{"formula": "CuCl(110)", "case": "reaction CuH* → Cu vacancy + CuH(g) at a top Cu atom (originally bonded to 3 Cl), 1.60 nm² cell", "xc": "ωB97M-V//r²SCAN+rVV10", "remark": "not checked against measurements; the whole slab distorted, so it may not be the real surface", "E_des of the etch product [eV]": 3.33}
{"formula": "Ta4N5", "sg": "I4/m", "case": "B migration by the interstitial mechanism", "xc": "r²SCAN+rVV10 on rescaled r²SCAN geometries", "remark": "not checked against measurements; the barrier for three-dimensional diffusion is at rougher settings; one hop wasn't confirmed by a DFT saddle, so a barrier may be higher; a lower path may have been missed", "migration barrier for 3D diffusion without ZPE correction [eV]": 3.61, "activation energy for three-dimensional migration including r2SCAN zero-point energy [eV]": 3.58}
{"formula": "N_O with added F near the a-SiO2/a-InGaZnO4 interface", "case": "6.5 Å into the amorphous InGaZnO4 from interface 1", "xc": "TASK", "remark": "one site in one model; a metastable level in HSE06; the glass itself may hold the carrier; includes a wider rearrangement of the stack; an unsure charge correction; its depth differs with its charge; the same calculation in HSE06 missed its lab check", "trap energy E_T − E_V for the +2/+1 transition, with respect to the a-InGaZnO4 valence band [eV]": 0.79}
{"formula": "non-crystalline In-Ga oxide of metal composition In:Ga = 2:1", "case": "O atom (neighbours Ga at 1.97 Å (which has 6 O), In at 2.06 Å (5 O), In at 2.22 Å (6 O), Ga at 2.30 Å (5 O); 2.05 Å from the defect) at an O vacancy (charge +2; the missing O was bonded to 2 In and 1 Ga; nearest metals In at 2.2 Å, In at 2.2 Å, Ga at 2.9 Å, In at 3.1 Å and Ga at 3.2 Å), 1 eV broadening, energy scale calibrated to ZnO's measured peak", "xc": "LAK with a full core hole on r²SCAN geometries", "remark": "not checked against measurements; a learned potential made the glass", "σ_peak (O K-edge absorption, 1st of 3 peaks) [Mb]": 0.89, "O K-edge XANES peak height (absolute cross section, 2nd of 3 peaks) [Mb]": 0.59, "maximum cross-section of the 3rd of 3 peaks in the O K-edge absorption spectrum [Mb]": 0.69}
{"formula": "hydroxylated β-Ga2O3(010) surface with 5.8 terminal and 5.8 bridging OH groups per nm²", "case": "C atom (in C5H7O2; bonded to H and 2 C) of reacted acetylacetone (enol) (split into C5H7O2 (on Ga) and H (on O)), coverage 0.73 per nm²", "xc": "HSE06 ΔSCF on r²SCAN+rVV10 geometries", "remark": "its lab check passed, but had no case like this; other products may be lower", "C 1s binding energy (referenced to the vacuum level of the adsorbate-free surface, calibrated to one measured line) [eV]": 289.48}
{"formula": "gaseous N2", "case": "name: nitrogen", "xc": "binary-encounter-Bethe (BEB) theory on G0W0 levels//ωB97X-D3(BJ)", "remark": "this method missed its lab check", "maximum total EI cross section [Å²]": 2.72}
{"formula": "amorphous HfO2 with a surface fluorine density of 6.7 nm⁻²", "case": "Si atom (bonded to 3 C and Cl) of intact adsorbed SiMe3Cl, coverage 0.84 per nm²", "xc": "r²SCAN ΔSCF on r²SCAN+rVV10 geometries", "remark": "not checked against measurements; one small patch, and a learned potential made the glass; the surface is metastable, as it has a lower form", "Si 2p3/2 XPS chemical shift vs. Si bonded to 3 C and one Cl in gas-phase TMCS [eV]": 0.31, "initial-state part of the Si 2p3/2 shift relative to Si bonded to 3 C and Cl in gaseous SiMe3Cl [eV]": 1.27, "screening part of the silicon 2p3/2 chemical shift, ref. Si bound to 3 C and Cl in gaseous TMCS [eV]": -0.96}
{"formula": "Mo(C6H6)2 adsorbed on the Mo(321) surface precovered with 6.6 × 10^14 CO/cm²", "case": "1.67 nm² cell", "xc": "r²SCAN+rVV10//rev-vdW-DF2", "remark": "the same calculation in rev-vdW-DF2 missed its lab check on clean surfaces; a bond is so stretched that an adsorbate may be little more than its pieces; an adsorbate's ring lies on the surface, and has nearly left its metal", "change in adsorption energy relative to the clean surface (positive = weaker binding) [eV]": 2.04}
{"formula": "initially bare diamond(100), with symmetric dimers (2×1), after adsorbing 7.9 Cl per nm²", "case": "1.01 nm² cell", "xc": "RPBE//r²SCAN+rVV10", "remark": "r2SCAN+rVV10 missed its lab check on level shifts; r2SCAN+rVV10's magnetism here may be an artefact", "change in vacuum level on surface modification, aligned to the potential in the slab interior [eV]": 0.09}
{"formula": "gaseous VCl3(NHtBu)", "case": "name: (tert-butylamido)trichlorovanadium", "xc": "ωB97M-V//ωB97X-D3(BJ)", "remark": "not checked against measurements; the double hybrid and the other functionals disagree", "vertical ionization energy [eV]": 8.87}
{"formula": "hafnium zirconate", "sg": "Pc", "case": "complex of tungsten incorporated on the hafnium sublattice and lanthanum incorporated on the zirconium sublattice, polar orthorhombic phase, Hf and Zr in alternate (001) planes, charge -1, spin 1, about C1 symmetry, nucleus: W with 7 O at 1.93 to 2.26 Å, part of the defect and with the most spin", "xc": "PBEsol on HSE06 geometries", "atomic spin population (Voronoi partitioning) [electrons]": 1.351}
{"formula": "vacancy-compensated Y-doped Pca2₁ HfO2, Y on 6.25% of cation sites and vacancies on 1.56% of O sites", "case": "(111) film at 0% biaxial strain, one quasi-random Hf30Y2O63 cell, uniform polarization reversal through the tetragonal structure", "xc": "r²SCAN+rVV10", "anion switching displacement relative to the cations (mean) [Å]": 0.535, "anion effective charge Z_eff averaged over its displacement [e]": -1.95}
{"formula": "Ge(110), with one H on each top Ge atom", "case": "etch step (*Ge)(*GeH)2GeCl + Cl2(g) → (*Ge)(*GeH)GeCl2 + *GeHCl (Cl2 breaking the Ge-Ge chain bond), 1.36 nm² cell", "xc": "RPBE//r²SCAN+rVV10", "remark": "not checked against measurements", "E(product) − E(separated reactants) at the best site found [eV]": -0.10}
{"formula": "unmodified rhodium (111)", "case": "ordered monolayer of the thiol C12H10S (R-SH → RS* + ½ H2, R = biphenyl-4-yl), 4.02 molecules per nm², 2 per cell", "xc": "BEEF-vdW on rev-vdW-DF2 geometries", "remark": "this kind of calculation missed its lab check; such changes were mostly too negative", "work function change upon coating [eV]": -1.61}
{"formula": "initially bare Pd(111), after adsorbing 3.8 O per nm²", "case": "0.79 nm² cell", "xc": "rev-vdW-DF2//r²SCAN+rVV10", "remark": "its electronic state is in doubt; r2SCAN+rVV10 missed its lab check on level shifts; r2SCAN+rVV10's magnetism here may be an artefact", "electron work function [eV]": 5.95, "work function shift with respect to the unmodified surface [eV]": 0.45}
{"formula": "InGaZnO4", "sg": "P2/m", "case": "N on O's site next to Si on Ga's site, with its cations ordered, on the O site with 2 Ga + 2 Zn neighbours at a mean 2.03 Å, net spin 1 μB at charge +3 and 0 μB at charge +2", "xc": "HSE", "remark": "the pair isn't bound at some charges; such values missed their lab check", "effective mode energy in charge state +3, one-dimensional +3/+2 configuration coordinate [meV]": 29, "energy released on relaxing charge state +2 from the equilibrium geometry of charge state +3 to its own [eV]": 1.72, "Huang–Rhys factor in charge state +2, starting from the geometry of charge state +3": 47, "effective mode energy in charge state +2, one-dimensional +3/+2 configuration coordinate [meV]": 34}